We ran learned potential, on a structure that it relaxed and DFT didn't on the (210) surface plane of niobium osmium phosphide (NbOsP) (space group Pnma, no. 62) and found that its adsorption energy of N by a learned potential, on a structure that it relaxed and DFT didn't is -0.62 eV.

We ran learned potential, on a structure that it relaxed and DFT didn't on the (001) surface plane of yttrium tin carbide (Y7Sn3C2) (space group I4/mmm, no. 139) and found that its adsorption energy of N by a learned potential, on a structure that it relaxed and DFT didn't is -0.79 eV.

When the (011) surface plane of lithium titanium ruthenium silicide (LiTi2Ru3Si3) (space group Amm2, no. 38) is calculated with learned potential, on a structure that it relaxed and DFT didn't, the adsorption energy of N by a learned potential, on a structure that it relaxed and DFT didn't is -1.71 eV.

We ran learned potential, on a structure that it relaxed and DFT didn't on the (11-1) surface plane of zirconium tungsten ruthenium phosphide (ZrWRu2P2) (space group P2_1/m, no. 11) and found that its adsorption energy of N by a learned potential, on a structure that it relaxed and DFT didn't is -1.72 eV.

We ran learned potential, on a structure that it relaxed and DFT didn't on the (11-20) surface plane of tungsten molybdenum carbide (W2MoC3) (space group R32, no. 155) and found that its adsorption energy of N by a learned potential, on a structure that it relaxed and DFT didn't is -1.20 eV.

We ran learned potential, on a structure that it relaxed and DFT didn't on the (210) surface of MoTcP (space group Pnma) and found that its adsorption energy of N by a learned potential, on a structure that it relaxed and DFT didn't is -1.07 eV.

We ran learned potential, on a structure that it relaxed and DFT didn't on the (11-21) surface plane of zirconium technetium silicide (ZrTcSi) (space group P-62m, no. 189) and found that its adsorption energy of N by a learned potential, on a structure that it relaxed and DFT didn't is -1.76 eV.

When ordered W0.75Mo0.25C(001) (space group Imm2, no. 44) is calculated with learned potential, on a structure that it relaxed and DFT didn't, the adsorption energy of N by a learned potential, on a structure that it relaxed and DFT didn't is -1.27 eV.

We ran learned potential, on a structure that it relaxed and DFT didn't on the (11-21) surface plane of Tm3Ni2In4 intermetallic (space group P-6, no. 174) and found that its adsorption energy of N by a learned potential, on a structure that it relaxed and DFT didn't is -1.47 eV, its adsorption energy of O by a learned potential, on a structure that it relaxed and DFT didn't is -2.39 eV and its adsorption energy of N less that of O by a learned potential, on a structure that it relaxed and DFT didn't is 0.92 eV.

We ran learned potential, on a structure that it relaxed and DFT didn't on the (103) surface of ErFe2Si2 (space group I4/mmm) and found that its adsorption energy of N by a learned potential, on a structure that it relaxed and DFT didn't is -0.99 eV.